| compound | symmetry | system | method | result |
|---|---|---|---|---|
| barium strontium sulfide Ba2SrS3 | P-3m1, #164 | - | PBEsol+D3(BJ) | lowest zone-center optical phonon frequency (negative if imaginary) 74.97 cm^-1 |
| AuCd2SnBi | P3m1 | - | MACE-MPA-0 (machine-learned potential) | lowest zone-center optical phonon frequency (negative if imaginary) 54.76 cm^-1 |
| lutetium thallium carbide Lu3TlC | Pm-3m, #221 | - | DFT-PBEsol | lowest zone-center optical phonon frequency (negative if imaginary) 78.52 cm^-1 |
| titanium iron nitride TiFeN | P4/nmm, #129 | - | SevenNet-l3i5 (machine-learned potential) | lowest zone-center optical phonon frequency (negative if imaginary) 148.9 cm^-1 |
| B2PAs | P3m1 | +2.4% biaxial strain in the (0001) plane, other dimensions held | DFT-PBEsol | lowest zone-center optical phonon frequency (negative if imaginary) 168.3 cm^-1; ⟨ε∞⟩ 9.569; isotropically averaged refractive index n(λ → ∞) 3.094 |
| yttrium nickel boride YNi3B2 | P6/mmm, #191 | - | DFT-PBEsol | lowest zone-center optical phonon frequency (negative if imaginary) 137.9 cm^-1 |
| intermetallic ScMo5 | C2/m, #12 | - | MACE-MPA-0 (machine-learned potential) | lowest zone-center optical phonon frequency (negative if imaginary) 118.8 cm^-1 |
| intermetallic NiAg4 | I4/mmm, #139 | - | PET-OMat-S (machine-learned potential) | lowest zone-center optical phonon frequency (negative if imaginary) 70.14 cm^-1 |
| intermetallic TaMnPd6 | P4/mmm, #123 | - | DFT-r2SCAN | lowest zone-center optical phonon frequency (negative if imaginary) 85.39 cm^-1 |
| intermetallic TaRhCoZn | F-43m, #216 | - | DFT-PBEsol | lowest zone-center optical phonon frequency (negative if imaginary) 171.7 cm^-1 |
| intermetallic Mn5Ni | Amm2, #38 | - | SevenNet-0 (machine-learned potential) | lowest zone-center optical phonon frequency (negative if imaginary) 85.16 cm^-1 |
| barium lanthanum potassium sulfide BaLaKS3 | Cmcm, #63 | - | MACE-MPA-0 (machine-learned potential) | lowest zone-center optical phonon frequency (negative if imaginary) 40.98 cm^-1 |
| intermetallic HgCu8 | I4/mmm, #139 | - | GFN1-xTB (tight binding) | lowest zone-center optical phonon frequency (negative if imaginary) 21.18 cm^-1 |
| lithium aluminum diselenide | I4/mcm, #140 | - | PET-MAD-S 1.6 (machine-learned potential) | lowest zone-center optical phonon frequency (negative if imaginary) -146.9 cm^-1 |
| caesium cyanide | Pmmn, #59 | - | vdW-DF3-opt1 | lowest zone-center optical phonon frequency (negative if imaginary) 20.77 cm^-1 |
| aluminum molybdenum nitride AlMoN2 | Pmma, #51 | - | MACE-MPA-0 (machine-learned potential) | lowest zone-center optical phonon frequency (negative if imaginary) 125.9 cm^-1 |